Computed values

FeLiMg2Te4 (I-42m) by r2SCAN meta-GGA -> density 4.04 g/cm3, energy above the lowest-energy combination of other phases 65 meV per atom, crystal binding energy relative to isolated atoms 3.07 eV per atom
Ba2Ca3O5 (C2/m) by r2SCAN meta-GGA -> density 4.80 g/cm3, energy above the lowest-energy combination of other phases 34 meV per atom, crystal binding energy relative to isolated atoms 5.45 eV per atom
Ca2Fe3IrSi4 (P1) by r2SCAN meta-GGA -> modulus of rigidity 68 GPa, Young's modulus 168 GPa
Mo4O27Tc6 (P-3m1) by r2SCAN+U -> density 3.33 g/cm3, energy above the lowest-energy combination of other phases 124 meV per atom, density of states at the Fermi energy 0.25 per eV per atom
O6ReSr2Zr (I4/m) by r2SCAN meta-GGA -> density 6.87 g/cm3, energy above the lowest-energy combination of other phases 33 meV per atom, crystal binding energy relative to isolated atoms 6.34 eV per atom
BiV5Zr3 (Ama2) by r2SCAN meta-GGA -> modulus of rigidity 46 GPa, Young's modulus 121 GPa
Cu2P(111) (Fm-3m) by r2SCAN+rVV10 -> work function Φ 4.96 eV
C2Ca (P-1) by r2SCAN meta-GGA -> density 2.43 g/cm3, energy above the lowest-energy combination of other phases 97 meV per atom, crystal binding energy relative to isolated atoms 5.91 eV per atom; vs measured: C2Ca (I4/mmm): density 2.2 g/cm³ (298 K)
Al2CCr3 (P4132) by r2SCAN meta-GGA -> modulus of rigidity 101 GPa, Young's modulus 240 GPa
YAuF6 (C2/m) by r2SCAN meta-GGA -> density 5.12 g/cm3, energy above the lowest-energy combination of other phases 53 meV per atom, crystal binding energy relative to isolated atoms 4.38 eV per atom
ScCr6IrTe12 (P-31m) by r2SCAN meta-GGA -> modulus of rigidity 26 GPa, Young's modulus 66 GPa
CoGeS4 (P1) by r2SCAN+rVV10 (remark: the magnetic order is undecided) -> largest local moment 2.02 μB, volume magnetization μ_0M 0.06 T, absolute DOS spin polarization at E_F 100 %, energetic preference for ferromagnetism over the lowest-lying alternative ordering -1 meV per magnetic atom
NaScTe2 (P-3m1) by r2SCAN meta-GGA -> bulk elastic modulus 35 GPa
Ba5O23ReTi8 (P1) by r2SCAN+U -> formation energy per atom -3.22 eV per atom
HfNb2O7 (Ima2) by r2SCAN+rVV10 -> magnetization M 0.00 μB per atom
Ir2MgZn5 (Pmm2) by r2SCAN meta-GGA -> computed E_gap 0.00 eV